When a 2D slab of WMoTe4 is calculated with r2SCAN, the electron affinity is 3.8 eV. We ran PBE on AgSn3 in Cmmm and found that its density of states within about 0.2 eV of the Fermi level is 0.427 states/eV per atom and its mean Fermi velocity is 8.964 10⁵ m/s. We ran PBE on Nb3CN2 in Pmmn (-3% biaxial strain in the (001) plane) and found that its longest distance from C to its first shell of neighbours is 2.184 Å and its strain normal to the (001) plane is 2.967 %. Measurements on unstrained WO3 (P21/c) find an electron mass of 0.9 m_e (298 K, approximate value). We ran PBEsol on α-WO3 in P4/ncc (+1.5% uniaxial strain along [110]) (remark: doubtful) and found that its mean electron mass is 0.24 m_e. We ran PET-OMat-S+D3(BJ) (machine-learned potential) on NaRuO2 in R-3m (-4.5% uniaxial strain along [0001]) (remark: without LO-TO splitting) and found that its top optical phonon is 493 cm-1. When ScInN2 in R-3m is calculated with PBEsol, the elastic constant C13 is 102.2 GPa, the elastic constant C33 is 358.8 GPa and the elastic constant C44 is 85.83 GPa. We ran PET-OMat-S (machine-learned potential) on SrZrN2 in R-3m and found that its volume is 15 Å³/atom. When Cs2CoAsI in Ima2 is calculated with PET-OMat-S (machine-learned potential) (remark: without LO-TO splitting), the top optical phonon is 248 cm-1. When CuZr in Pm-3m is calculated with r2SCAN, the volume is 17 Å³/atom. We ran LAK on Na2TaNbO6 in Fm-3m and found that its energy of formation is -2.9 eV/atom. When SnZn2SeTe2 in P-3m1 is calculated with PET-OMat-S (machine-learned potential), the shear modulus (Hill average) is 19.91 GPa, the Young's modulus (Hill average) is 52.84 GPa, the elastic constant C11 is 76.28 GPa, the elastic constant C12 is 40.11 GPa, the elastic constant C13 is 36.19 GPa and the elastic constant C33 is 81.22 GPa. We ran r2SCAN on a 2D slab of HfZrSe2Te2 (+2% uniaxial strain along a shortest lattice vector) and found that its work function is 5.0 eV.